We ran r2SCAN meta-GGA on Ti$_3$ZnIn$_2$ (space group P4/mmm) and found that its interband ε$_2$ at 3 eV is 11 and its interband ε$_2$ at 5 eV is 14.